First-principles data

Calculations on RbCaPSe4 (P21/m) with r2SCAN+rVV10 shifted to the HSE06 gap yield a calculated onset–gap separation (E_onset − E_gap) of 0.44 eV, a photon energy hν at the 10 per micron onset of direct absorption of 3.44 eV, an optical absorption coefficient for vertical transitions at a wavelength of 589 nm of 0.00 per μm and an ideal PCE at 0.5 μm absorber thickness (direct transitions only) of 4.9 %.
With r2SCAN+U, we obtain for CaLaMnFeO6 (Pc) a calculated dE_g^dir/d ln V of -2.89 eV, a fractional change in magnetic moment per fractional change in volume of 0.12 and a B of 186 GPa.
Calculations on C14H10Cl2N2 (No. 14) with r2SCAN+rVV10 shifted to the HSE06 gap yield a long-wavelength index of refraction of 1.99, an ion-clamped dielectric constant of 3.96, a real part of the complex refractive index at 589 nm of 2.17, a Δn(λ → ∞) of 0.525, an optical anisotropy Δn (589 nm) of 0.725 and an Abbe number Vd of 5.7.
Calculations on BIr2 (No. 194) with r²SCAN yield a 450 nm reflectance of 57 %, a 550 nm reflectance of 61 %, a 633 nm reflectance of 56 % and a 650 nm reflectance of 54 %.
Calculations on C40H16Br2N8O2 (No. 5) with r2SCAN+rVV10 yield an electron effective mass m* of 3.60 m₀.
Calculations on H2Ni2Th (No. 191) with r²SCAN yield an occupation n_1s per H atom of 1.1 and a mean energy of the filled hydrogen 1s states measured from the Fermi level of -6.26 eV.
Calculations on Ag2F5FrRb (No. 123) with r²SCAN yield a net spin moment of 0.03 μB/atom.
Calculations on In5PtSc (No. 123) with r²SCAN yield an interband contribution to ε2 at 0.5 eV of 41, an interband contribution to ε2 at 0.75 eV of 34, an interband contribution to ε2 at 1 eV of 33, an interband contribution to ε2 at 1.25 eV of 30, an interband contribution to ε2 at 1.5 eV of 28 and an interband contribution to ε2 at 2 eV of 27.
With r²SCAN, we obtain for AlBiTi6 (No. 38) an ωp of 1.74 eV, a vF,rms of 1.67 ×10⁵ m/s, a ρ0 × λ of 29.1 ×10⁻¹⁶ Ω m², a ħω_p,min of 1.56 eV, a maximum Drude plasma frequency of 1.83 eV and a ρλ product along the best axis of 26.5 ×10⁻¹⁶ Ω m².
With r²SCAN, we obtain for Cu2Si (No. 12) a minimum Cu–Si interatomic distance of 2.44 Å.
With r2SCAN + spin-orbit coupling, we obtain for Cu2MgSe4Si (No. 121) a valence-band spin-splitting energy of 0.00 meV, a valence-band spin-splitting coefficient α of 0.06 eV Å and a spin-splitting energy ΔE (CB) of 0.00 meV.
With r²SCAN, we obtain for CsF6LiRu (No. 149) an atomic volume of 17.7 Å^3/atom.
Calculations on CsAg2TiCl8 (P-1) with r2SCAN+rVV10 yield a hole mass mh at 6 degrees from [10−1] of 0.93 m₀ and an effective mass of holes at 7° to the b-axis of 3.3 m₀.
With r2SCAN shifted to the HSE06 gap, we obtain for TiSnF6 (Fm-3m) a photon energy hν at the 10 per micron onset of direct absorption of 5.73 eV, an optical absorption coefficient for vertical transitions at a wavelength of 589 nm of 0.00 per μm and an ideal PCE at 0.5 μm absorber thickness (direct transitions only) of 0.0 %.
Calculations on Pd7InS2 (I4/mmm) with r²SCAN yield an absolute value of the nuclear quadrupole coupling constant of sulfur of 1.26 MHz and a frequency of the uppermost S NQR line of 0.632 MHz.
Calculations on ordered Mg0.5Zn0.5O (No. 166) with r²SCAN yield an average partial charge on magnesium by Bader partitioning of 1.75 e, an average partial charge on zinc by Bader partitioning of 1.32 e and an average partial charge on oxygen by Bader partitioning of -1.53 e.
With r²SCAN, we obtain for Cr2MnS6Tl3 (No. 12) a magnitude of the Mn spin magnetic moment with spin-orbit coupling of 3.82 μ_B, a magnitude of the Cr spin magnetic moment with spin-orbit coupling of 2.83 μ_B and a net spin magnetisation including spin-orbit coupling of 10.00 μB per formula unit.
Calculations on Ba5N5Nb (No. 57) with HSE06 yield a calculated smallest valence-to-conduction band separation at the same k-point of 2.05 eV and a bandgap calculated with spin–orbit coupling (SOC) of 1.92 eV.
With r²SCAN, we obtain for Co2NiP (No. 82) a principal component of the electric field gradient at the nickel site of 2.59 ×10²¹ V/m², an EFG asymmetry (Ni) of 0.82, an absolute value of the nuclear quadrupole coupling constant of nickel of 10.2 MHz, a frequency of the uppermost Ni NQR line of 5.62 MHz, a principal component of the electric field gradient at the phosphorus site of 1.73 ×10²¹ V/m² and an EFG asymmetry (P) of 0.33.
With r2SCAN+rVV10, we obtain for CaNb2O7Tl2 (No. 12) an average partial charge on thallium by Bader partitioning of 0.75 e, an average partial charge on calcium by Bader partitioning of 1.66 e, an average partial charge on niobium by Bader partitioning of 2.87 e and an average partial charge on oxygen by Bader partitioning of -1.27 e.
With r²SCAN, we obtain for FeGa3Y2 (No. 194) an atomic volume of 18.7 Å^3/atom.
With r²SCAN, we obtain for nickel polonide (NiPo) (No. 194) an interband contribution to ε2 at 3 eV of 12 and an interband contribution to ε2 at 5 eV of 5.7.
With r²SCAN, we obtain for LaCuW2O8 (P-1) a m*_DOS (electrons) of 6.1 m₀, an effective conduction band density of states (300 K) of 3.8e+20 per cm³, a CB1–CB2 separation of 0.24 eV, a hole eff. mass of 4.7 m₀, a valence-band density-of-states effective mass of 7.1 m₀ and an effective valence band density of states (300 K) of 4.7e+20 per cm³.
Calculations on FrS2Y (No. 166) with HSE06 yield a calculated band gap of 3.02 eV.
Calculations on BiMgO3 (No. 146) with r²SCAN yield an electron effective mass m* of 1.50 m₀.
Calculations on La5Ag4Sn (P4/mmm) with r²SCAN yield a shear modulus of 12.5 GPa, an E-modulus of 34.9 GPa, a Poisson's ratio (μ) of 0.39, a ρ of 7.29 g cm⁻³, a B of 53.9 GPa and a universal anisotropy index A^U of 2.5.
Calculations on GaMoO8Sr4 (No. 65) with r2SCAN+U yield a mh* (∥ a) of 13 m₀.
With r²SCAN, we obtain for TaW4Mo5 (P4/mmm) an interband contribution to ε2 at 3 eV of 24 and an interband contribution to ε2 at 5 eV of 23.
With r2SCAN+U shifted to the HSE06 gap, we obtain for F9Mn2Tl3V (No. 164) a calculated onset–gap separation (E_onset − E_gap) of 1.35 eV, a photon energy hν at the 10 per micron onset of direct absorption of 5.64 eV, an optical absorption coefficient for vertical transitions at a wavelength of 589 nm of 0.00 per μm and an ideal PCE at 0.5 μm absorber thickness (direct transitions only) of 3.0 %.
With r²SCAN, we obtain for Co5RuZr6 (No. 65) a compression modulus of 142 GPa.
With r2SCAN+U+rVV10, we obtain for Cl8Mg3V (No. 166) an electron mass m* in the basal (ab) plane of 2.3 m₀ and an effective electron mass in the c direction of 3.3 m₀.
Calculations on orthorhombic dinickel silicide with HSE06 yield a calculated band gap of 0.00 eV. As measured, it has a band gap of 0 eV (metallic, no gap).